Simulation summary

| crystal | case | functional | remark | result |
|---|---|---|---|---|
| Ru monomer at a B step, the kind with triangular microfacets, on Ru(0001) | - | transition-state theory on RPBE with PBEsol's prefactor | the same calculation in r2SCAN+rVV10 missed its lab check on barriers; functionals disagree on its spin | terrace diffusion hop rate per path at 25 °C 830 s⁻¹; terrace diffusion hop rate per path at 100 °C 71000 s⁻¹; terrace diffusion hop rate per path at 250 °C 1.1e+07 s⁻¹; terrace diffusion hop rate per path at 400 °C 1.9e+08 s⁻¹ |
| amorphous Ta2O5 with 4.7 OH/nm² | bis(ethylcyclopentadienyl)ruthenium adsorbed on a full inhibitor layer of (dimethylamino)trimethylsilane (bound by SiMe3(NMe2) + H* → SiC3H9* + C2H7N; 3.9 per nm²), in-plane cell area 1.27 nm², pressure of the gas 10 Pa | transition-state theory on ωB97M-V//r2SCAN+rVV10 | not checked against measurements; crowded by its periodic images; one patch of a glass that a learned potential made; the slab has a lower form; with estimated vibrations | log10(equilibrium coverage) of the molecularly adsorbed species at 250 °C, as a fraction of sites and with reactions neglected -6.4 |
| glassy InGaZnO4 | O atom (bonded to 1 In, 1 Ga and 2 Zn; to 2 In and 2 Zn without the defect; 3.63 Å from the defect) at an O vacancy (charge 0; the missing O was bonded to 2 In, 1 Ga and 1 Zn; nearest metals In at 2.1 Å, Zn at 2.2 Å, In at 2.3 Å, Ga at 2.4 Å and Zn at 3.3 Å) | r2SCAN | such values missed their lab check; a learned potential made the glass | ¹⁷O C_Q -1.56 MHz; quadrupole asymmetry parameter η 0.19 |
| In-Ga-Zn oxide (amorphous, 3:2:1 metal atomic ratio) | O atom (neighbours In at 2.04 Å (which has 5 O), In at 2.07 Å (4 O), In at 2.25 Å (4 O); 3.54 Å from the defect) at an O vacancy (charge 0; the missing O was bonded to 2 In and 1 Ga; nearest metals In at 1.8 Å, In at 2.3 Å, Ga at 2.6 Å, Ga at 3.0 Å and Ga at 3.3 Å) | r2SCAN ΔSCF | not checked against measurements; a learned potential made the glass; it may ionize in a larger cell | ΔBE(O 1s) relative to the O mean in the defect-free film -0.52 eV |
| gas-phase dissociative electron attachment e⁻ + SiMe2(SMe) → SiMe(SMe)⁻ + CH3 | - | ωB97M-V//ωB97X-D3(BJ) | not checked against measurements | thermochemical reaction threshold ΔE(0 K) 1.68 eV |
| aqueous [FeCl2(OH)(H2O)]⁻ ion | distorted tetrahedral, quintet | B3LYP-D4/C-PCM with no outer waters | - | d_min(Fe–Cl) 2.337 Å; Fe–Cl bond length (max) 2.358 Å; length of the Fe–O(H) bond 1.911 Å; r(Fe–O_water) 2.171 Å |
| amorphous Al2O3 with 7.2 OH groups/nm² | intact adsorbed HF, θ = 0.90 nm⁻² | r2SCAN on r2SCAN+rVV10 geometries | one small patch, and a learned potential made the glass; the surface is metastable, as it has a lower form; at best metastable, as a reacted form is lower | adsorbate-induced vacuum level shift relative to the adsorbate-free surface 0.38 eV |
| CHC(O)CF2O(ads) on Cu(111) | - | optB88-vdW//rev-vdW-DF2 | the same calculation in rev-vdW-DF2 missed its lab check | E_f (vs. CH4(g), H2O(g), HF(g), H2(g)) 5.75 eV |